a free-standing (101) slab of polar orthorhombic (Pca21) HfO₂ with 8 cation layers (c as polar axis, F⁻ bound to the positive polar surface and F on O sites of the negative one, areal density 1 per 36 Å² each) was studied in r²SCAN+rVV10 (remark: not checked against measurements), where its effective coordination number in cation layer 7 (counted from the polarization's positive face) equals 6.6 and its effective coordination number in cation layer 8 (counted from the polarization's positive face) equals 5.1.
a free-standing (101) slab of polar orthorhombic (Pca21) Hf₀.₅Zr₀.₅O₂ with 8 cation layers (polar axis c, Hf and Zr in alternate planes, with 1 × (O²⁻ added on the positive face and O²⁻ taken off on the negative face) per 37 Å² cell) was studied in r²SCAN+rVV10 (remark: not checked against measurements; it may have no barrier to the lower form; only metastable), where its effective coordination number in cation layer 7 (counted from the polarization's positive face) equals 6.2 and its effective coordination number in cation layer 8 (counted from the polarization's positive face) equals 4.6.